{"compound": "amorphous Ga-Zn-O with Ga:Zn = 1:5", "system": "O atom (bonded to 4 Zn; 3.48 Å from the defect) at an O vacancy holding one H (charge +1; as H on metal; the missing O was bonded to 2 Ga and 1 Zn; nearest metals Ga at 1.9 Å, Ga at 2.0 Å, Zn at 2.6 Å, Zn at 3.0 Å and Zn at 3.4 Å)", "method": "HSE06 on r2SCAN geometries", "remark": "such values missed their lab check; a learned potential made the glass", "C_Q (e²qQ/h) of ¹⁷O [MHz]": -1.65}
{"compound": "amorphous In-Ga oxide (In:Ga = 2:1)", "system": "O atom (bonded to 4 In; 3.12 Å from the defect) at an O vacancy (charge +2; the missing O was bonded to 4 In; nearest metals In at 2.3 Å, In at 2.4 Å, In at 2.5 Å, In at 2.8 Å and In at 3.0 Å)", "method": "LAK on r2SCAN geometries", "remark": "such values missed their lab check; a learned potential made the glass", "C_Q (e²qQ/h) of ¹⁷O [MHz]": 3.66}
{"compound": "a-InGaZnO4 obtained at a quenching rate of 3 K ps⁻¹", "system": "O atom (neighbours Ga at 1.85 Å (which has 4 O), Zn at 1.90 Å (3 O), In at 2.15 Å (5 O); 2.75 Å from the defect) at an O vacancy holding one H (charge +1; as H on metal; the missing O was bonded to 1 In, 1 Ga and 1 Zn; nearest metals Ga at 1.9 Å, Zn at 1.9 Å, In at 2.2 Å, Ga at 3.5 Å and Ga at 3.5 Å)", "method": "LAK on r2SCAN geometries", "remark": "such values missed their lab check; a learned potential made the glass", "C_Q (e²qQ/h) of ¹⁷O [MHz]": 4.85, "η (EFG)": 0.35}
{"compound": "amorphous Ga-Zn-O with Ga:Zn = 1:2", "system": "O atom (bonded to 1 Ga and 3 Zn; 3.78 Å from the defect) at an O vacancy holding two H (charge +2; as one H on metal and a hydroxyl; the missing O was bonded to 1 Ga and 3 Zn; nearest metals Ga at 1.7 Å, Zn at 2.1 Å, Zn at 2.3 Å, Zn at 2.9 Å and Ga at 3.4 Å)", "method": "r2SCAN", "remark": "such values missed their lab check; a learned potential made the glass", "C_Q (e²qQ/h) of ¹⁷O [MHz]": 2.65, "η (EFG)": 0.67}